Q: What does HSE06-D3(BJ)//r2SCAN+rVV10 with a ωB97M-V cluster correction give for the reaction O-SiH2(NEt2)* + NH2 → O-SiH2(NEtCHMe)* + NH3 (hydrogen abstraction by a radical; following O-H* + SiH2(NEt2)2 → O-SiH2(NEt2)* + HNEt2; the grafted Si is bonded to one O of the surface) on α-cristobalite SiO2(101) surface with 4.9 single silanol groups/nm² (1.63 nm² cell) (remark: not checked against measurements; depends by tenths of an eV on whether the radical is hydrogen-bonded; depends on whether the radical takes a hydrogen bond)?
A: The energy barrier relative to the adsorbed reactants is 0.62 eV.

Q: What does LC-ωPBE-D3(BJ)/SMD//B3LYP-D4 with no outer waters give for the aqueous conversion of [Ba(C2H4O7P2)(H2O)4]²⁻ (distorted capped trigonal prismatic, singlet, ligand bound by 3 phosphoryl O, protonated at alcohol O) to [Ba(C2H4O7P2)(H2O)6]²⁻ (dodecahedral, singlet, ligand bound by 2 phosphoryl O, protonated at alcohol O) (balanced by liquid water; ligand, in any protonation state: 1-hydroxyethane-1,1-diphosphonate) (remark: not checked against measurements)?
A: The change in standard Gibbs free energy at 25 °C is 18.1 kJ/mol.

Q: What does r2SCAN give for P21/c Hf0.5Zr0.5O2 with 18.8% of the cations replaced by Ho, charge-balanced by O vacancies at 4.69% site concentration (stress-free, one quasi-random Hf13Zr13Ho6O61 cell) (remark: not checked against measurements)?
A: The average high-frequency dielectric constant ε∞ is 4.50.

Q: What does HSE06 give for the calcium–vacancy pair moving on the indium sublattice in indium phosphide (path: the lowest for long-range travel, charge -4) (remark: the pair may not be bound)?
A: The activation energy for migration is 1.79 eV.

Q: What does DD-PBE0 on HSE06 geometries give for a pair made of a nitrogen vacancy and a scandium-for-aluminum substitution (V_N–Sc_Al) in aluminum nitride (charge -1, spin 1, about Cs symmetry, nucleus: N with 4 Al at 1.90 to 1.93 Å, 2.95 Å from the atom with the most spin)?
A: The isotropic ¹⁴N hfcc is 12.3 MHz, the ¹⁴N anisotropic hyperfine constant b (A∥ = a + 2b) is 1.09 MHz, the e²Qq/h (¹⁴N) is 0.33 MHz and the local spin population from Voronoi analysis is 0.058 electrons.

Task: estimate the LAK on r2SCAN geometries result for a Ga atom (bonded to 4 O; 3.72 Å from the defect) at an O vacancy holding two H (charge +2; as one H on metal and a hydroxyl; the missing O was bonded to 1 In, 1 Ga and 1 Zn; nearest metals Zn at 1.9 Å, Ga at 2.1 Å, In at 2.9 Å, Ga at 3.3 Å and Ga at 3.3 Å) in amorphous InGaZnO_x (In/Ga/Zn molar ratio 1/2/1) (remark: such values missed their lab check; a learned potential made the glass).
Answer: gallium-71 quadrupolar coupling C_Q -12.8 MHz

Task: estimate the G0W0@ωB97X-D3(BJ)//ωB97X-D3(BJ) result for gaseous MoMeF (name: fluoro(methyl)molybdenum) (remark: not checked against measurements).
Answer: binding energy of the occupied level numbered 1 from the HOMO, degenerate sets counted once 8.3 eV, binding energy of the occupied level numbered 2 from the HOMO, degenerate sets counted once 8.5 eV, binding energy of the occupied level numbered 3 from the HOMO, degenerate sets counted once 9.1 eV, binding energy of the occupied level numbered 4 from the HOMO, degenerate sets counted once 10.3 eV, binding energy of the occupied level numbered 5 from the HOMO, degenerate sets counted once 10.7 eV and binding energy of the occupied level numbered 6 from the HOMO, degenerate sets counted once 13.6 eV

Q: What does HSE06-D3(BJ)//r2SCAN+rVV10 give for the reaction NH2* + H2S → SH* + NH3 (surface group's replacement) on amorphous Si2N2O with 1.7 NH2, 3.4 OH and 3.4 NH per nm² (1.18 nm² cell) (remark: not checked against measurements; a higher saddle may lie on the way; its edge-sharing tetrahedra may be unusually reactive; one patch of a glass that a learned potential made)?
A: The energy barrier relative to the adsorbed reactants is 0.51 eV and the ETS relative to the separated reactants is 0.03 eV.

Q: What does ωB97M-V/SMD//B3LYP-D4 give for H3PO4-mediated Si–O bond hydrolysis in Si(OSiH3)2Cl–OSiH3 (SiO2 cluster model) in water (3 further explicit waters, etchant at 1 mol/L, associative path) (remark: this method missed its lab check; a structure keeps a stray imaginary mode)?
A: The electronic energy change from the isolated reactants to transition state 2 (2 transfers of hydrogen) is 14.2 kJ/mol.

Q: What does PBEsol at r2SCAN's lattice give for Ga on As's site next to N on As's site in zinc-blende GaAs (space group F-43m) (charge 0, Cs symmetry) (remark: the ground state's spin is unsure; another spin is lower in r2SCAN)?
A: The average N–Ga bond length (4 bonds of the defect N, 64-site supercell, single k-point) is 2.064 Å.

Q: What does ωB97M-V/SMD//B3LYP-D4 with no outer waters give for the aqueous equilibrium [Ce(H2O)9]⁴⁺ + SO4²⁻ ⇌ [Ce(SO4)(H2O)7]²⁺ + 2 H2O (ligand, in any protonation state: sulfate) (remark: this method missed its lab check; the method's mean absolute error on like measurements is 9.3 log units)?
A: The log₁₀ K_bind (25 °C) is 21.2 and the standard reaction free energy ΔG° at 25 °C is -121.2 kJ/mol.

Q: What does r2SCAN+rVV10 on r2SCAN geometries give for low-density amorphous SiO2 with a single Co interstitial (Fermi level at mid-gap) (remark: not checked against measurements; the glass is a bond-switching model; a higher charge may be more stable)?
A: The ground-state charge state is 1 e.

Q: What does transition-state theory on r2SCAN+rVV10 with PBEsol's prefactor give for Pd/Rh(111) (single adatom, B step, triangular microfacet) (remark: this method missed its lab check on barriers; the slab's magnetism may be an artefact)?
A: The terrace hopping rate per path at 25 °C is 5.8e+09 s⁻¹, the terrace hopping rate per path at 100 °C is 1.8e+10 s⁻¹ and the terrace hopping rate per path at 250 °C is 6.7e+10 s⁻¹.

Q: What does r2SCAN give for a pair made of a silicon-for-hafnium substitution and a lanthanum-for-hafnium substitution (Si_Hf–La_Hf) in monoclinic hafnium oxide (charge -1, C1 symmetry, atom: the defect's Si, with 4 O as neighbours) (remark: the structure may be metastable in r2SCAN)?
A: The single-atom spring constant k_max along the stiffest direction with all other atoms clamped is 39.9 eV/Å², the on-site force constant along the intermediate principal axis (all other atoms fixed) is 37.8 eV/Å² and the on-site IFC (softest axis, other atoms fixed) is 31.9 eV/Å².

Task: estimate the HSE06 on r2SCAN geometries result for Sn-doped GaAs (F-43m, 6.9×10²⁰ cm⁻³, 3.12% of As sites substituted) (periodic array of neutral dopants, at the undoped r2SCAN lattice, no spin-orbit coupling) (remark: this method missed its lab check).
Answer: blue shift of the absorption edge 0.223 eV

Q: What does RPBE//rev-vdW-DF2 give for Hacac adsorbed on Ni/Si-terminated NiSi(010) (axes b < a < c) (Hacac: acetylacetone (enol)) (remark: the same calculation in rev-vdW-DF2 missed its lab check)?
A: The Ead (negative = bound) is -0.52 eV and the formation energy (gas-phase references: CH4, H2O, H2) is 5.60 eV.

Task: estimate the r2SCAN result for ruthenium (space group Fm-3m) (in tension along [221], other stresses relaxed) (remark: this method missed its lab check; in r2SCAN an instability sets in before the peak).
Answer: tensile σ_ideal (first true-stress peak) 43.4 GPa and normalised ideal strength σid/E 0.077

Q: What does r2SCAN on r2SCAN+rVV10 geometries give for a C atom (in C4H10AlO; bonded to H, O and 2 C) of the adsorbed product of the step AlMe2(OiPr) → AlMe(OiPr)* + Me* on pristine TiN(100) (coverage 0.86 per nm²) (remark: the program warned about the relaxation's electronic state; the product may have lower forms)?
A: The ground-state Bader charge of C is 0.60 e.

Q: What does r2SCAN on HSE06 geometries give for a pair made of an oxygen vacancy and a hafnium-for-aluminum substitution (V_O–Hf_Al) in α-alumina (charge 0, spin 1/2, about C1 symmetry, nucleus: O with 4 Al at 1.86 to 2.02 Å, 3.01 Å from the atom with the most spin) (remark: in a test radical the isotropic part was over 25% off the all-electron value)?
A: The a_iso(¹⁷O) is -32.9 MHz and the A_dip(¹⁷O) (A∥ = A_iso + 2A_dip) is -3.96 MHz.

Q: What does r2SCAN give for Cu substituting for Ni at the coincidence interface of NiAl(110) with N-terminated wurtzite AlN(000-1) (one solute atom per 0.93 nm², matched at 8:11 surface cells, rotated by 12.4°, AlN strained by 3.7% and -2.7%) (remark: this method missed its lab check; an idealized interface, with no sites tried inside the AlN; the conductor would break within itself first; includes a transfer of charge that parted faces wouldn't have)?
A: The effect of solute on work of separation, per solute atom, Rice-Wang (positive = cohesion-enhancing, negative = embrittling), AlN-side fracture surface carrying the solute is 0.13 eV and the change in interfacial work of separation ΔW_sep per area, solute on the AlN side after fracture is 0.02 J/m2.

Task: estimate the r2SCAN+rVV10 result for tantalum at an interstitial site (Ta_i) in Bi3 Sb1 Te6 (space group R-3m) (an ordered alloy) (remark: the spin is unsure; a lower state may be missing).
Answer: no. of unpaired electrons for defect charge +5 0.0, no. of unpaired electrons for defect charge +1 2 and on-site magnetic moment of Ta in the +1 charge state, integrated over the PAW sphere 0.92 μB

Task: estimate the r2SCAN result for a Ga atom (bonded to 4 O; to 5 O without the defect; 2.86 Å from the defect) at interstitial H (charge -1; as H on metal; nearest metals Ga at 1.5 Å, Ga at 2.6 Å, Ga at 2.9 Å, In at 2.9 Å and Ga at 3.0 Å) in a-InGaO (In:Ga = 1:1) (remark: not checked against measurements; a learned potential made the glass; usually not the lowest form at this charge; includes a lasting rearrangement of the glass; without the cell's charged background, about 0.2 eV higher per unit of positive charge; with the core hole its sign may differ).
Answer: initial-state Ga 1s core-level binding energy shift relative to the Ga average in the defect-free film -0.32 eV and defect-induced initial-state shift in the Ga 1s binding energy of the same atom -0.30 eV

Task: estimate the PBEsol on HSE06 geometries result for a technetium-for-silicon substitution (Tc_Si) in beta-silicon nitride (space group P63/m) (charge +2, spin 1/2, about Cs symmetry, nucleus: Si with 4 N at 1.71 to 1.79 Å, 3.16 Å from the atom with the most spin) (remark: the isotropic part lacks core polarization).
Answer: Si-29 contact hyperfine constant -12.0 MHz and A_dip(²⁹Si) (A∥ = A_iso + 2A_dip) -1.70 MHz

Q: What does HSE06 on HSE06+D3(BJ) geometries give for an O atom (bonded to 4 Hf at 2.06 to 2.44 Å; 4.2 Å from the defect's centre; 4.1 Å into the amorphous HfO2 from the other interface) at an O vacancy (charge +2; 6.2 Å into the amorphous HfO2 from the interface) in a stack of monolayer WS2 capped with amorphous HfO2 (remark: one small model of the interface; includes a wider rearrangement of the stack)?
A: The IAO-derived net atomic charge q(O) in the ground state is -0.75 e.